NbIrGe (Pnma) / r2SCAN / Im ε_inter at ħω = 3 eV: 19 / Im ε_inter at ħω = 5 eV: 12
Sn₃Rh₂Hf₃ (#189) / r2SCAN / Im ε_inter at ħω = 0.5 eV: 51 / Im ε_inter at ħω = 0.75 eV: 42 / Im ε_inter at ħω = 1 eV: 63 / Im ε_inter at ħω = 1.25 eV: 41 / Im ε_inter at ħω = 1.5 eV: 33 / Im ε_inter at ħω = 2 eV: 20
GaIn₂Mg₉ (#123) / r2SCAN / Im ε_inter at ħω = 3 eV: 6.8 / Im ε_inter at ħω = 5 eV: 1.1
Be₂CaGe₂ (#129) / r2SCAN / Im ε_inter at ħω = 3 eV: 16 / Im ε_inter at ħω = 5 eV: 10
ScGdSi (#139) / r2SCAN / Im ε_inter at ħω = 0.5 eV: 18 / Im ε_inter at ħω = 0.75 eV: 17 / Im ε_inter at ħω = 1 eV: 16 / Im ε_inter at ħω = 1.25 eV: 15 / Im ε_inter at ħω = 1.5 eV: 18 / Im ε_inter at ħω = 2 eV: 20
Ir₂YGe₂ (#139) / r2SCAN / Im ε_inter at ħω = 0.5 eV: 22 / Im ε_inter at ħω = 0.75 eV: 26 / Im ε_inter at ħω = 1 eV: 27 / Im ε_inter at ħω = 1.25 eV: 22 / Im ε_inter at ħω = 1.5 eV: 15 / Im ε_inter at ħω = 2 eV: 15
AuCuPdMg (#216) / r2SCAN / Im ε_inter at ħω = 0.5 eV: 39 / Im ε_inter at ħω = 0.75 eV: 9.3 / Im ε_inter at ħω = 1 eV: 4.2 / Im ε_inter at ħω = 1.25 eV: 2.8 / Im ε_inter at ħω = 1.5 eV: 2.7 / Im ε_inter at ħω = 2 eV: 7.3
TiCu₂AgS₄ (#121) / r2SCAN / Im ε_inter at ħω = 0.5 eV: 15 / Im ε_inter at ħω = 0.75 eV: 12 / Im ε_inter at ħω = 1 eV: 5.2 / Im ε_inter at ħω = 1.25 eV: 3.1 / Im ε_inter at ħω = 1.5 eV: 2.2 / Im ε_inter at ħω = 2 eV: 7.4
Ca3Pt2As4 (C2/m) / r2SCAN / Im ε_inter at ħω = 0.5 eV: 17 / Im ε_inter at ħω = 0.75 eV: 5.2 / Im ε_inter at ħω = 1 eV: 5.5 / Im ε_inter at ħω = 1.25 eV: 8.4 / Im ε_inter at ħω = 1.5 eV: 9.1 / Im ε_inter at ħω = 2 eV: 15
PdMnHf₄ (#123) / r2SCAN / Im ε_inter at ħω = 0.5 eV: 65 / Im ε_inter at ħω = 0.75 eV: 44 / Im ε_inter at ħω = 1 eV: 36 / Im ε_inter at ħω = 1.25 eV: 32 / Im ε_inter at ħω = 1.5 eV: 24 / Im ε_inter at ħω = 2 eV: 21
Al₅InSr₅ (#187) / r2SCAN / Im ε_inter at ħω = 0.5 eV: 50 / Im ε_inter at ħω = 0.75 eV: 31 / Im ε_inter at ħω = 1 eV: 34 / Im ε_inter at ħω = 1.25 eV: 24 / Im ε_inter at ħω = 1.5 eV: 20 / Im ε_inter at ħω = 2 eV: 17
ordered In₀.₅Ga₀.₅ (#11) / r2SCAN / Im ε_inter at ħω = 3 eV: 8.5 / Im ε_inter at ħω = 5 eV: 1.3
Mg3Al (I4/mmm) / r2SCAN / Im ε_inter at ħω = 3 eV: 4.2 / Im ε_inter at ħω = 5 eV: 0.83
Ga₂CuSc (#63) / r2SCAN / Im ε_inter at ħω = 3 eV: 16 / Im ε_inter at ħω = 5 eV: 8.2
ZrF (zirconium monofluoride) (#166) / r2SCAN+rVV10 / Im ε_inter at ħω = 0.5 eV: 10 / Im ε_inter at ħω = 0.75 eV: 8.6 / Im ε_inter at ħω = 1 eV: 7.3 / Im ε_inter at ħω = 1.25 eV: 6.8 / Im ε_inter at ħω = 1.5 eV: 6.5 / Im ε_inter at ħω = 2 eV: 9.8
Pt₃Na₄ (#191) / r2SCAN / Im ε_inter at ħω = 0.5 eV: 21 / Im ε_inter at ħω = 0.75 eV: 20 / Im ε_inter at ħω = 1 eV: 23 / Im ε_inter at ħω = 1.25 eV: 21 / Im ε_inter at ħω = 1.5 eV: 13 / Im ε_inter at ħω = 2 eV: 6.7